Simulation summary

Measurements on In on Al2O3 find a work of adhesion of 0.245 J/m² (liquid metal, at metal's melting point). When β-gallia-type Al2O3(100) covered by In(101) is calculated with r2SCAN+rVV10 (remark: this method failed a lab check: a work of adhesion's change between two substrates), the W_sep is 0.380 J/m², the adhesion energy Wad (capped at twice the metal's surface energy) is 0.378 J/m² and the contact angle (CA) is 106 deg.
When Ca5P3O12F(11-20)/SnO2(110) is calculated with r2SCAN+rVV10, the W_sep is 1.52 J/m², the shortest interfacial contact distance is 2.03 Å and the interface dipole (ID) is -2.45 eV.
When Pd4Se(001)/MgGeAs2(001) is calculated with r2SCAN+rVV10, the shortest interfacial contact distance is 2.38 Å and the interface dipole (ID) is 0.194 eV.
When HfPdSn(100)/MnO(100) is calculated with r2SCAN+rVV10, the W_sep is 1.06 J/m², the shortest interfacial contact distance is 2.19 Å and the interface dipole (ID) is 0.438 eV.